First-principles data

rev-vdW-DF2//r2SCAN+rVV10 run on initially clean Ge(100)-p(2×2) with buckled dimers after adsorption of 6.3 HCl molecules per nm², removal of one surface atom as GeHCl2(g), 1.28 nm² cell (remark: not checked against measurements; a rebuilt layer, which a real surface needn't reach; an upper bound) finished: removal energy (at the easiest site found, with any ligands taken from the surface) = 2.39 eV
r2SCAN+rVV10 run on MoO2Cl2 on fluorinated bixbyite Y2O3(111) (3.1 bridging F/nm²), coverage 0.52 per nm², intact (remark: at best metastable, as a reacted form is lower in r2SCAN+rVV10) finished: net Bader charge on the adsorbate = -0.40 e, vacuum level shift on adsorption = 0.69 eV
HSE run on C adatom defect in free-standing monolayer MoSe2 (2H phase) (remark: the same atoms are lower as another defect; such sites, shapes and spins missed their lab check) finished: height of the C atom above the sheet's outer atomic plane (charge +1) = 0.06 Å, Bader charge of the C atom (charge +1) = -0.87 e, net spin moment (charge 0) = 2 μB, distance from the C atom to its nearest neighbour, Se (charge 0) = 1.93 Å, Bader charge of the C atom (charge 0) = -0.87 e
r2SCAN+rVV10 run on Ge-doped m-Hf0.25Zr0.75O2 (P21/c), 3.12 cat% Ge, stress-free, one quasi-random Zr24Hf7GeO64 cell finished: monoclinic angle = 99.0 degrees, volume per cation site = 34.80 Å³
r²SCAN run on copper (Cu) (Fm-3m, No. 225), pair of substitutional Al and S atoms on the Cu sublattice, 108-site supercell, 5.13 Å apart, on lattice sites 5.05 Å apart, sharing 1 host neighbour finished: change in the relaxation volume on pairing = -0.1 Å³, largest displacement of a host atom = 0.04 Å, Bader charge of Al = 1.77 e, shortest Al-Cu distance = 2.53 Å, displacement of Al off the lattice site = 0.02 Å, Bader charge of S = -0.76 e
optB88-vdW//rev-vdW-DF2 run on scission of a ring bond in cyclo[C(CH3)(O)CHCHCHCH]*, yielding CH3C(O)CHCHCHCH*, on Ir(111) (remark: not checked against measurements) finished: reaction energy (each species adsorbed separately) = -0.11 eV
HSE06 on r2SCAN+rVV10 geometries run on wz-AlN:Ca,Ta with 8.33% Ca and 4.17% Ta as percentages of all cation sites, stress-free, one quasi-random Al42Ca4Ta2N48 cell, lowest unconstrained path found for polarization reversal in 48 formula units (remark: not checked against measurements) finished: switching barrier = 67.0 meV per formula unit
r2SCAN + T-matrix and Boltzmann transport run on 4H-silicon carbide, point defect Al_i, 4H polytype, charge +3, no free-carrier scattering, 1e20 defects/cm³ (remark: this method missed its lab check on dopants that give free carriers; the defect's scattering is probably a little low) finished: lattice thermal conductivity at 300 K (perpendicular to c) = 274 W/(m K), lattice thermal conductivity at 300 K (along c) = 243 W/(m K)
r2SCAN+rVV10 run on H/Si(001)-(2×1), H-covered everywhere but the reaction site, reaction Si2H6(g) → SiH3* + SiH3* (dissociative adsorption; SiH3 goes to the Si atom and SiH3 to the Sn atom) at the two atoms of one dimer (bare Si and bare Sn), 2.36 nm² cell (remark: one fragment hasn't reached its own site; other bonds change too) finished: zero-point correction to the reaction energy (from the separated reactants to the product) = 0.06 eV
RPBE//rev-vdW-DF2 run on P2* on γ-TiAl(110) with Al termination (remark: the same calculation in rev-vdW-DF2 missed its lab check) finished: formation energy (against PH3(g) and H2(g)) = -2.41 eV
GGA-PBEsol run on hydroxylated α-Al2O3(0001) (15.3 bridging OH/nm²), band of the Hf-Cl stretch of Cl bonded to Hf (one mode per cell) at the reacting site after the step O-H* + O-HfCl3* → (O)2HfCl2* + HCl (earlier: HfCl4 binds at O-H and loses Cl as HCl), 1.4 nm² cell (remark: such values missed their lab check in r2SCAN+rVV10; the product may have lower forms; less sure, as it couples to atoms that were held) finished: harmonic wavenumber = 327 cm-1
r2SCAN+rVV10 run on w-AlN:Lu with Lu at 4.17% of cation sites, stress-free, one quasi-random Al46Lu2N48 cell finished: effective coordination number of Al = 4.0, mean bond length of Al = 1.893 Å, effective coordination number of Lu = 4.0, mean bond length of Lu = 2.127 Å, effective coordination number of N = 3.9, mean bond length of N = 1.897 Å